DFT results

Calculations on a Mo atom (in Cl2Mo; bonded to 2 Cl, and to 4 W of the surface) of reacted MoCl5 (split into Cl2Mo (on W) and 3 × Cl (on W)) on adsorbate-free W (110) facet (0.88 nm⁻² coverage) with RPBE ΔSCF on r²SCAN+rVV10 geometries (remark: its lab check passed, but had no case like this; its calibration, in a metal, may not carry over; other products may be lower; less sure for a transition metal in a compound) yield a Mo 3d5/2 BE (vs. EF, one-point calibration to experiment) of 227.54 eV.
Calculations on gaseous ZrFCl (name: chlorofluorozirconium) with B2GP-PLYP-D3(BJ)//ωB97X-D3(BJ) (remark: not checked against measurements; a ground state's spin is unsure) yield an adiabatic EA of 1.30 eV and an anion vertical detachment energy of 1.37 eV.
Calculations on the gas-phase electron-impact dissociative ionization SnF2(NH2) + e⁻ → NH2⁺ + SnF2 + 2e⁻ with CCSD(T)//ωB97X-D3(BJ) (remark: not checked against measurements) yield a thermochemical threshold Eth(0 K) of 12.13 eV.
With r²SCAN+rVV10, we obtain for Hf0.5Zr0.5O2 in the monoclinic P21/c phase with cation-site fractions of 6.25% Ga and 6.25% Sc and a compensating O-site vacancy fraction of 3.12% (σ = 0, single SQS configuration, Hf14Zr14Ga2Sc2O62) a mean net Bader charge of Ga of 2.00 e, a mean net Bader charge of Hf of 2.71 e, a mean net Bader charge of Zr of 2.68 e, a mean net Bader charge of Sc of 2.10 e and a mean net Bader charge of O of -1.35 e.
Calculations on the L12 Al3Sc(111) / about 5 Å of melt-quenched TiN / L12 Al3Sc(111) junction (mean of 3 small samples, listed from the bottom up, close-packed rows parallel, the two leads aligned) with r²SCAN (remark: this method missed its lab check; a learned potential made the glass; the film has reacted with the leads) yield a rigid work of separation at the weakest rigid cut of 2.44 J m⁻² and a work of separation with relaxation, at the weakest rigid cut of 2.20 J m⁻².
Calculations on a two-atom system of uncharged V and Mn in free space (lowest-lying state found, unrestricted orbitals) with scalar-relativistic LDA (remark: unlike r2SCAN's) yield a difference between the numbers of majority- and minority-spin electrons at 0.5 Å of 0.00.
Calculations on an O atom (bonded to 2 In and 1 Ga at 1.83 to 2.21 Å) in amorphous In-Ga-Zn oxide (In:Ga:Zn = 1:1:2) (defect-free, quenched sample 6) with r²SCAN (remark: such values missed their lab check; a learned potential made the glass) yield a ¹⁷O quadrupolar coupling constant C_Q of 5.66 MHz and a quadrupolar asymmetry of 0.66.
Calculations on V_O in low-density a-InGaZnO4 (4.75 g/cm³) (average of all samples) with HSE06 (relaxed in HSE06) + transition-state theory with r²SCAN prefactors (remark: a learned potential made the glass; not checked against measurements) yield an activation energy for defect diffusion (charge +2, 100–400 °C) of 1.61 eV.
Calculations on the reaction TiCpNCl2* → TiCpNCl* + Cl* on N/Ti-terminated TiN(100) with harmonic transition-state theory on optB88-vdW//rev-vdW-DF2 (remark: the same calculation in rev-vdW-DF2 missed its lab check on barriers) yield a log10(kf/s⁻¹) at 200 °C of 6.2, a log10(kf/s⁻¹) at 300 °C of 7.2, a log10(kf/s⁻¹) at 400 °C of 7.9 and a log10 of the site-normalized backward rate constant in s⁻¹ at unit coverages, 300 °C of 5.4.
With transition-state theory on RPBE with r²SCAN+rVV10's prefactor, we obtain for a single copper adatom on one pseudomorphic layer of Cu on Ir(111) (remark: not checked against measurements; the added element's arrangement is assumed) a site-to-site jump frequency per path along the easiest direction at 25 °C of 6.7e+10 s⁻¹.
Calculations on Sn_Hf in m-HfO2 (charge +1, spin 1/2, about C1 symmetry, nucleus: Hf with 7 O at 2.03 to 2.21 Å, 2.17 Å from the atom with the most spin) with PBEsol on HSE06 geometries yield a net unpaired spin inside the atomic Voronoi polyhedron of -0.009 electrons.
Calculations on gaseous styrene with ωB97X-D3(BJ) yield a Hirshfeld group charge of CH2 of 0.00 e, a lowest net charge of one CH group from Hirshfeld population analysis of 0.00 e, a maximum Hirshfeld partial charge among the CH groups of 0.01 e and a Hirshfeld charge on the C atom not bonded to H of -0.01 e.
Calculations on Mo((CH3)3CN)2(N(CH3)2)2 adsorbed on Mo(110) precovered with 9.1 O per nm² (slab area 1.75 × 10⁻¹⁴ cm² per cell) with rev-vdW-DF2 (remark: the layer rearranges into a higher form than its reference, and a lower one may exist) yield a shortest adsorbate-surface Mo-Mo bond length of 2.67 angstrom, a smallest bond length between N of the adsorbate and Mo of the surface of 1.98 angstrom, a smallest bond length between C of the adsorbate and Mo of the surface of 2.62 angstrom, a longest C-C bond length in the adsorbate of 1.55 angstrom, a longest Mo-N bond length in the adsorbate of 2.18 angstrom and a longest C-N bond length in the adsorbate of 1.51 angstrom.
With transition-state theory on HSE06-D3(BJ)//r²SCAN+rVV10, we obtain for the etch step (*Si)2(*SiCl)SiCl → the surface without it + SiCl2(g) (SiCl2 leaving, with its neighbour's Cl; biaxially strained by -2%) on Cl-terminated Si(100)-(2×1) (one Cl per dimer atom) (simulation box with 1.14 nm² in-plane area) (remark: r2SCAN+rVV10 missed its lab check on barriers; for the first to leave a perfect terrace; the products lie above the transition state) a log₁₀ k at 25 °C (barrier crossing, k in s⁻¹) of -65.2, a log₁₀ k at 250 °C (barrier crossing, k in s⁻¹) of -30.5 and a log₁₀ k at 600 °C (barrier crossing, k in s⁻¹) of -12.0.
With HSE06 on r²SCAN geometries, we obtain for an O atom (bonded to 2 In and 2 Zn; 3.22 Å from the defect) at an O vacancy holding one H (charge -1; as H on metal; the missing O was bonded to 1 Ga and 2 Zn; nearest metals Zn at 2.0 Å, Zn at 2.0 Å, Ga at 2.1 Å, In at 2.6 Å and Ga at 3.3 Å) in amorphous indium gallium zinc oxide with an atomic ratio of In:Ga:Zn = 5:1:3 (remark: such values missed their lab check; a learned potential made the glass; metals trap two of the electrons, and in HSE06 such forms are almost never as stable as charge +1; the sign means little, as η is near 1) a ¹⁷O quadrupolar coupling constant C_Q of -2.12 MHz.
Calculations on the gas-phase reaction [NbI5]2 → 2 NbI5 with a collision-limit estimate on r²SCAN-D4//PBE0-D3(BJ) (remark: not checked against measurements; at the collision or kT/h limit) yield a log₁₀ of the upper-bound high-pressure-limit rate coefficient in s⁻¹ at 200 °C of 13.0 and a log₁₀ of the upper-bound high-pressure-limit rate coefficient in s⁻¹ at 300 °C of 13.1.
Calculations on K single atom + V_S(top) in free-standing 1T-HfS2 monolayer with RPBE on r²SCAN+rVV10 geometries (remark: the same calculation in r2SCAN+rVV10 missed its lab check; a site away from the opening is lower) yield a binding energy at the most stable site, relative to the free atom (positive = bound) of 2.06 eV and a ΔE at the most stable site, relative to an adatom on the defect-free sheet of 0.27 eV.
Calculations on P at the (11-22)[1-100] symmetric tilt grain boundary in hcp Ru (substituting for Ru, 1.06 solute atoms per nm²) with LAK + Landauer transport (remark: the same calculation in r2SCAN missed its lab check on pure metals' clean boundaries; may not be converged) yield a change in specific resistance relative to the clean grain boundary of 0.085 fΩ m², a specific resistance of 0.479 fΩ m², a mean electron reflectance of 44.7 % and a G/A (Landauer) of 0.9327 ×10¹⁵ S/m².
Calculations on Co_In in ordered In0.75Al0.25As (space group P-43m) (chemically ordered alloy) with r²SCAN+rVV10 with HSE06 band edges (remark: not converged with the cell's size; spin-orbit coupling matters here, and is left out; less sure for a partly filled d or f shell; this method missed its lab check) yield a (0/-1) level relative to the valence band maximum of 0.22 eV and a (0/-1) level's depth below the conduction band minimum of 0.82 eV.
Calculations on gaseous IrS (name: iridium monosulfide) with ωB97M-V//ωB97X-D3(BJ) yield an Ir 5d weight in the excess-electron MO of the relaxed anion of 93 %, a S 3p weight in the excess-electron MO of the relaxed anion of 6 % and a r.m.s. radius of the attached electron's orbital in the geometry-optimised anion of 1.2 angstrom.
Calculations on Si_Ga–V_Ga in monoclinic Ga2O3 (charge -2, on the Ga site with 4 O at 1.84 to 1.87 Å, atom: O with 1 Si at 1.75 Å and 2 Ga at 1.95 Å, 1.7 Å from the defect) with HSE06 ΔSCF on r²SCAN geometries (remark: such values missed their lab check) yield a ΔEB(O 1s) relative to the same site in the perfect lattice of -0.88 eV and an O 1s BE shift referenced to the mean over O sites in the pristine host of -1.12 eV.
With HSE, we obtain for B_Se in GeAsSe (space group Pnna) (remark: a charge may not be stable; a further charge may be stable) a lowest charge state that is stable of -3 e.
With RPBE//rev-vdW-DF2, we obtain for AlCp adsorbed on Al-terminated Al3Ta(110) (remark: the same calculation in rev-vdW-DF2 missed its lab check) a formation energy (against AlCp(g)) of -0.60 eV and a reaction energy of formation from solid aluminum, gaseous CH4 and gaseous H2 of 6.62 eV.
With GGA-PBEsol, we obtain for NbSn2 (space group Fddd) (r²SCAN geometry, a < b < c setting) a Fermi velocity averaged over the Fermi surface of 4.24 ×10⁵ m/s.
Calculations on an H atom (of a hydroxyl; nearest O at 0.985 and 1.76 Å; its O has Zn at 2.03 Å (which has 4 O), In at 2.20 Å (6 O)) at interstitial H (charge -1; as a hydroxyl; nearest metals Zn at 2.4 Å, In at 2.4 Å, In at 2.8 Å, Zn at 3.0 Å and In at 3.0 Å) in amorphous InZnO_x (In/Zn = 1/2) with r²SCAN (remark: such values missed their lab check, which had only other elements; a learned potential made the glass; it may ionize in a larger cell; metals trap two of the electrons, and in HSE06 such forms are almost never as stable as charge +1) yield a C_Q(²H) of 0.230 MHz and a quadrupolar asymmetry of 0.12.
Calculations on solid In2(tmeda)(Me)6 (hypothetical P21/c molecular crystal with 2 formula units in the primitive cell, packing taken from the Ga analog) with r²SCAN+rVV10//rev-vdW-DF2 (remark: the same calculation in rev-vdW-DF2 missed its lab check on differences between like compounds; the real compound may be bridged, and far less volatile) yield a static-lattice sublimation energy of 129.0 kJ/mol and a molar sublimation enthalpy Δ_subH_m(298 K) of 122.3 kJ/mol.
With DD-RSH-CAM, we obtain for Cr_C in 4H-SiC (space group P63mc) (at the 2a Wyckoff position with 4 Si nearest neighbours, average distance 1.89 Å) (remark: this method missed its lab check) a maximum stable charge state of 3 e.
Calculations on an SnS-type monolayer of GeS (at +4% strain along the armchair axis with the other axis held, uniform polarization reversal at fixed lattice, s is the path length over all atoms) with r²SCAN+rVV10 (remark: not checked against measurements) yield an E(s = 0.22 Å) − E(s = 0) of 87.7 meV per 4-atom cell, an E(s = 0.49 Å) − E(s = 0) of 436.3 meV per 4-atom cell, an E(s = 0.82 Å) − E(s = 0) of 740.9 meV per 4-atom cell, an E(s = 1.38 Å) − E(s = 0) of 299.8 meV per 4-atom cell and an E(s = 1.79 Å) − E(s = 0) of 255.9 meV per 4-atom cell.
With r²SCAN, we obtain for B on P's site in zinc-blende InP (space group F-43m) (charge -2) an isotropic on-site force constant of B of 12.0 eV/Å².
With r²SCAN + T-matrix and Boltzmann transport, we obtain for S_C in cubic diamond (C) (charge state +1, 1 unpaired electron, free-carrier scattering neglected) (remark: this method missed its lab check on dopants that give free carriers; leaves out scattering by the defect's spin or reorientation) a defect concentration for a 10% reduction in lattice thermal conductivity at 300 K of 1.3e+18 cm^-3 and a defect concentration for a 50% reduction in lattice thermal conductivity at 300 K of 2e+19 cm^-3.
With DD-r²SCAN, we obtain for a vacancy of F in CaF2 (space group Fm-3m) (in its lowest form at each charge) (remark: not checked against measurements) an isotropic elastic dipole in charge state +1 with the Fermi level at the VBM (positive for lattice expansion) of 0.4 eV.
Calculations on a Ti atom (bonded to 2 O at 1.85 to 2.20 Å and 4 N at 2.07 to 2.15 Å; bonded to the added O; in the electrode's outer plane) at O on N's site (in the electrode's outer plane) in a stack of TiN(001)/a-HfO2/TiN(001) (+5.2 O/nm²) with r²SCAN ΔSCF (remark: atoms' shifts narrowly missed their lab check; one small model of the interface; the stack has a lower, rebuilt form) yield a XPS binding-energy shift of Ti 2p from the same atom's defect-free value of 0.03 eV.